First-principles data

Q: What does rev-vdW-DF2 give for the reaction Ir(hfac)(CO)2* + H* → Ir(CO)2* + Hhfac* on Ir(211) precovered with 5.5 H per nm² (1.82 nm² cell, Hhfac: hexafluoroacetylacetone (enol), hfac: hexafluoroacetylacetonate)?
A: The Ir-O separation at the saddle point for the dissociating bond is 2.99 Å, the forming O-H bond distance at the TS is 1.22 Å, the TS imaginary mode frequency with a frozen slab (absolute value) is 1167 cm^-1, the Bader charge on the adsorbate in the transition state (net) is -0.53 e and the ZPE correction to E_a,fwd is -0.07 eV.